Calculated properties

According to HSE06, Be on C's site next to Mg on C's site in C [Fd-3m] (charge +1, spin 1/2, about Cs symmetry, nucleus: Be with 6 C at 1.64 to 1.88 Å and 1 Mg at 1.91 Å, part of the defect, 3.51 Å from the atom with the most spin) has a ⁹Be hyperfine tensor principal value of least absolute size of 0.07 MHz, a middle in absolute value of the three ⁹Be principal hyperfine couplings of -0.28 MHz and a ⁹Be hyperfine eigenvalue with the largest magnitude of 0.70 MHz. At the RPBE//r2SCAN+rVV10 level, the etch step (*Ge)(*GeH)2Ge• + BCl3(g) → (*Ge)(*GeH)2GeCl + BCl2(g) (the dangling bond taking Cl from BCl3) on hydrogen-terminated germanium (110) with one Ge-H bond per top-layer atom (lateral cell size: 1.36 nm²) (remark: not checked against measurements) shows an energy change on adsorption of the intact reactant (negative if bound) of 0.20 eV and an energy of reaction for infinitely separated reactants and products of 1.51 eV. At the HISS level, a Ge vacancy near the interface of SiO2 on Si0.75Ge0.25(001) strained to Si (4.7 Å into the Si0.75Ge0.25 from interface 2, at a site bonded to 1 Ge + 3 Si) (remark: one site in one model; a nearby site is lower; a lower state of another sort isn't counted; the same calculation in HSE06 missed its lab check) shows a +1/0 CTL relative to the Si₀.₇₅Ge₀.₂₅ VBM of 0.20 eV. According to GGA-PBEsol, Ir/Al(111) (single adatom, 3% biaxial tensile strain) (remark: the same calculation in r2SCAN+rVV10 missed its lab check on metal adatoms; the adatom is metastable, as it's lower once it enters or rearranges the surface; it's partly embedded in the top layer) has an Ead, free-atom reference (negative for exothermic adsorption) of -8.279 eV.